Calculated properties

At the PBEsol level, MnB4 (Pnnm) shows a total magnetic moment per atom of 0.11 μB per atom.

At the HSEsol level, Tl3TeBr (C2/m) (ε_biax = +1.5% in the (100) plane) shows a calculated E_g of 0.88 eV.